crystal	case	theory	remark	effective coordination number (ECoN) of cation layer 1, counted from the surface (average of the two surfaces)	effective coordination number (ECoN) of cation layer 2, counted from the surface (average of the two surfaces)	effective coordination number (ECoN) of cation layer 3, counted from the surface (average of the two surfaces)
substrate-free ultrathin HfO2 film (polar orthorhombic Pmn21 parent phase, (110) orientation, 5 cation layers)	planes indexed using lattice constants 3.4, 5.1, 3.8 Å, after adsorption of 1 HF on each face of the 47 Å² cell	r²SCAN+rVV10	not checked against measurements	5.8	6.7	6.6